Compound, Symmetry, Functional, Polaronic hole mass [m0]
GeP4SiZn2, "I-4, no. 82", r²SCAN, 0.46
K4CdP2, R-3m, r²SCAN+rVV10 and r²SCAN, 8.9
KPrSe4Si, "P21, no. 4", r²SCAN+rVV10 and r²SCAN, 1.6
Zn2HfO4, C2/m, r²SCAN, 3.5
1T-S2Zr, "P-3m1, no. 164", r²SCAN+rVV10 and r²SCAN, 1.3
Ba3GaS4Cl, Pnma, r²SCAN+rVV10 and r²SCAN, 3.3
ordered CdSe0.5S0.5, "P-4m2, no. 115", r²SCAN+rVV10 and r²SCAN, 0.88
N3TaZn2, "Cmc21, no. 36", r²SCAN, 2.4
In3AlSb4, I-42m, r²SCAN+rVV10 and r²SCAN, 0.33
ordered Ga0.25Al0.75N, "Pmn21, no. 31", r²SCAN, 2.2
AuHfIn, "F-43m, no. 216", r²SCAN, 0.89
LiInRh4O8, F-43m, r²SCAN, 4.0
BiO4Te, "C2, no. 5", r²SCAN, 4.0
BeSe2Zn, "Pmn21, no. 31", r²SCAN, 0.68
roquesite (CuInS2), -, r²SCAN, 1.1
AgCuIn2S4, "I-4, no. 82", r²SCAN, 0.92
AgCd2GaTe4, "I-42m, no. 121", r²SCAN+rVV10 and r²SCAN, 0.39
AlBiPt2Zr2, "I-42d, no. 122", r²SCAN, 2.0
MgZnSi2P4, I-4, r²SCAN, 0.54
Zn3Al2S6, R3, r²SCAN, 2.5
ZrMo2O8, C2/m, r²SCAN+rVV10 and r²SCAN, 9.0
ordered Mg0.5Cd0.5Se, "P-4m2, no. 115", r²SCAN+rVV10 and r²SCAN, 1.1
Zn2OS, I-42d, r²SCAN, 1.8
M-type LuO4Ta, "C2/c, no. 15", r²SCAN, 8.3